Calculated properties

crystal  space group  case  functional  remark  result
NiAs-type AlAs  No. 194  -  rVV10  -  electronic DOS in a window of about ±0.4 eV centered on the Fermi energy 0.244 states/eV per atom
W3Mo3Al2  R32  Ge substituting for Al, 1 in 8  r2SCAN  -  electronic DOS in a window of about ±0.4 eV centered on the Fermi energy 0.411 states/eV per atom
YNiCuSi2  No. 119  neutral Va(Si) center, 25-site supercell  mBEEF  -  electronic DOS in a window of about ±0.4 eV centered on the Fermi energy 0.453 states/eV per atom
Pd4Cu  Fmmm  -  PBEsol  -  electronic DOS in a window of about ±0.4 eV centered on the Fermi energy 1.419 states/eV per atom; polycrystalline shear modulus in the Voigt-Reuss-Hill approximation 53.23 GPa; isotropic Young's modulus in the Voigt–Reuss–Hill (VRH) scheme 146.5 GPa; Hill-averaged Poisson ratio 0.376; longitudinal sound velocity v_l (polycrystalline) 4.794 km/s; v_t (polycrystal) 2.137 km/s
Zr3TiN  No. 166  O(N) center, substitution level 1/7  GAM  -  electronic DOS in a window of about ±0.4 eV centered on the Fermi energy 0.956 states/eV per atom
V2Pd  No. 227  -  PBEsol  -  electronic DOS in a window of about ±0.4 eV centered on the Fermi energy 0.957 states/eV per atom
La4Fe4Si5Ge3  Cm  -  HSE06  -  electronic DOS in a window of about ±0.4 eV centered on the Fermi energy 0.360 states/eV per atom
SrRh6Sn3As  No. 187  neutral Va(Sn) center, 33-site supercell  HSE06  -  electronic DOS in a window of about ±0.4 eV centered on the Fermi energy 0.409 states/eV per atom
ScPt2Ag  No. 139  neutral Va(Pt) center, 32-site supercell  r2SCAN+rVV10  -  electronic DOS in a window of about ±0.4 eV centered on the Fermi energy 0.348 states/eV per atom
Ni3In  No. 194  Co(Ni) center, substitution level 1/18  HSE06  -  electronic DOS in a window of about ±0.4 eV centered on the Fermi energy 0.330 states/eV per atom; spin polarisation near the Fermi level -21.27 %; net spin magnetisation per cell 11.1 μ_B; maximum site-projected spin moment 2.163 μ_B
FePt3  No. 123  vanadium substitutional on Pt (site 2 of 2), substitution level 1/24  PBEsol  doubtful  electronic DOS in a window of about ±0.4 eV centered on the Fermi energy 0.881 states/eV per atom; spin polarisation near the Fermi level 1.92 %; net spin magnetisation per cell 1.329 μ_B; maximum site-projected spin moment 3.263 μ_B
K3ZrTa2O9  P-3m1  neutral K vacancy (site 1 of 2), 45-atom cell  r2SCAN  -  electronic DOS in a window of about ±0.4 eV centered on the Fermi energy 0.445 states/eV per atom
MoV3S8  P1  As substituting for S (site 5 of 8), 1 in 16  r2SCAN+D3(BJ)  -  electronic DOS in a window of about ±0.4 eV centered on the Fermi energy 0.401 states/eV per atom; spin polarisation near the Fermi level -1.50 %; net spin magnetisation per cell 5.152 μ_B; maximum site-projected spin moment 1.109 μ_B
Ba2Ga3Al4Si  No. 115  -  r2SCAN  doubtful  electronic DOS in a window of about ±0.4 eV centered on the Fermi energy 0.203 states/eV per atom
YNiGe  No. 62  neutral Va(Ge) center, 24-site supercell  r2SCAN+rVV10  -  electronic DOS in a window of about ±0.4 eV centered on the Fermi energy 0.542 states/eV per atom
BaLaSb  No. 139  neutral La(i) center, 30-site supercell  r2SCAN  -  electronic DOS in a window of about ±0.4 eV centered on the Fermi energy 0.989 states/eV per atom
Pt9CuSn2  No. 123  Au(Pt) center (site 4 of 4), substitution level 1/18  r2SCAN+SOC  -  electronic DOS in a window of about ±0.4 eV centered on the Fermi energy 0.654 states/eV per atom
SrLaTeSe  No. 160  -  HSE06  -  electronic DOS in a window of about ±0.4 eV centered on the Fermi energy 0.381 states/eV per atom
ZrMo2N3  P63/mcm  neutral Mo-on-Zr antisite, 36-atom cell  r2SCAN  -  electronic DOS in a window of about ±0.4 eV centered on the Fermi energy 0.427 states/eV per atom
ScRh2CoC  P4/mmm  -  HSE06  -  electronic DOS in a window of about ±0.4 eV centered on the Fermi energy 0.163 states/eV per atom
L12 Ni3Sn  Pm-3m  W substituting for Sn, 1 in 8  HISS  -  electronic DOS in a window of about ±0.4 eV centered on the Fermi energy 0.259 states/eV per atom
Sc2ZnAl3  No. 166  Nb(Sc) center, substitution level 1/8  r2SCAN+SOC  -  electronic DOS in a window of about ±0.4 eV centered on the Fermi energy 0.592 states/eV per atom
Pd9Te16N2  No. 12  pair in the close arrangement  HISS  -  electronic DOS in a window of about ±0.4 eV centered on the Fermi energy 0.345 states/eV per atom
WTiMo2Se8  Cm  Sb substituting for Se (site 4 of 8), 1 in 16  optB88-vdW  -  electronic DOS in a window of about ±0.4 eV centered on the Fermi energy 0.356 states/eV per atom
Sc2SbTe  No. 123  Se(Te) center, substitution level 1/8  r2SCAN  -  electronic DOS in a window of about ±0.4 eV centered on the Fermi energy 0.480 states/eV per atom
Li2WF6  No. 162  -  OFR2  doubtful: the average over energy may be far from the value at the Fermi level itself, and can even change the other way  electronic DOS in a window of about ±0.4 eV centered on the Fermi energy 0.900 states/eV per atom
WMoC2  No. 44  Se(C) center (next to 4 Mo and 2 W), substitution level 1/16  r2SCAN+SOC  -  electronic DOS in a window of about ±0.4 eV centered on the Fermi energy 0.172 states/eV per atom
Hf3TiC2N2  No. 123  -  r2SCAN  -  electronic DOS in a window of about ±0.4 eV centered on the Fermi energy 0.274 states/eV per atom
Ti2NbCo4Ag  No. 10  -  r2SCAN  doubtful  electronic DOS in a window of about ±0.4 eV centered on the Fermi energy 0.602 states/eV per atom; spin polarisation near the Fermi level 19.92 %; maximum site-projected spin moment 1.294 μ_B; E_mix (ref. Ti3Co4Ag and Nb3Co4Ag, both R-3m) -44.37 meV atom⁻¹
SnPtSe4  No. 164  Ga(Sn) center, substitution level 1/4  rev-vdW-DF2  -  electronic DOS in a window of about ±0.4 eV centered on the Fermi energy 0.219 states/eV per atom
Ti2WAgAl8  No. 99  Cd(Al) center (next to 8 Al and 4 W), substitution level 1/16  LDA  -  electronic DOS in a window of about ±0.4 eV centered on the Fermi energy 0.560 states/eV per atom; maximum site-projected spin moment 0.000 μ_B
Zr2Ti6Si7Ge  No. 8  neutral Va(Zr) center, 32-site supercell  HSE06  -  electronic DOS in a window of about ±0.4 eV centered on the Fermi energy 0.352 states/eV per atom